Computed values

[MS-B86bl] TiSi2C3 (space group Pmm2), on the lattice of ZrSi2C3: calculated Eg (direct) = 1.590 eV
[GGA-PBEsol] HfTaN2 (space group P-3m1): elastic Debye temperature θD = 560.8 K
[r²SCAN] chromium diarsenide (space group C2/m), uniaxial strain ε = +3% along [001]: average DOS within approximately ±0.2 eV of the Fermi level = 0.297 states/eV per atom, strain energy = 8.939 meV atom⁻¹, uniaxial stress (+ tensile, − compressive) = 6.479 GPa
[HSE] Ti2Au2Cu2InAl (space group P-4m2): average DOS within approximately ±0.2 eV of the Fermi level = 0.371 states/eV per atom
[BEEF-vdW] disodium tetrachloromercurate (space group Cmmm) (remark: doubtful): directionally averaged hole effective mass (harmonic mean) = 2.199 m0
[r²SCAN] Sc2InAlN4 (space group R-3m) (remark: doubtful: it includes the strain energy of another functional's geometry): formation enthalpy = -1.36 eV/atom
[N12] K3TaSe3S (space group Cm): V/N = 32.6 Å^3/atom
[PET-OMAD-S (machine-learned potential)] SiGeC2 (space group P-4m2): G_VRH = 157.8 GPa, polycrystalline Young's modulus (Hill) = 373.0 GPa, maximum phonon frequency at Γ (simulation cell) = 790.7 cm⁻¹, E_mix (ref. SiC and GeC, both F-43m) = 14.36 meV atom⁻¹, VRH Poisson's ratio = 0.182, polycrystalline P-wave velocity = 9.322 km s⁻¹
[PET-OMat-S (machine-learned potential)] InAl4P2Sb3 (space group Cm): formation enthalpy = -0.26 eV/atom
[rVV10] LaPtBr (space group P-3m1): maximum phonon frequency at Γ (simulation cell) = 170.9 cm⁻¹
[GGA-PBEsol] PbCrF6 (space group R-3), constrained to the PbMoF6 lattice: lowest q = 0 optical phonon frequency ν_opt (minus sign if imaginary) = 35.34 cm⁻¹
[PET-MAD-S 1.6 (machine-learned potential)] ZnSc2GeN4 (space group I-4): formation enthalpy = -1.10 eV/atom
[HSE03] CrRh2Sn (space group I4/mmm), uniaxial strain ε = +2% along [110]: calculated band gap = 0.00 eV
[SCAN+rVV10] Mo4GaGe (space group P4/mmm) (remark: doubtful: it includes the strain energy of another functional's geometry): formation enthalpy = -0.08 eV/atom
[PET-OMat-S (machine-learned potential)] NbTiZnIn (space group P4mm): V/N = 17.7 Å^3/atom
[r²SCAN] Mg3SnTe4 (space group P4/mmm): calculated band gap = 0.00 eV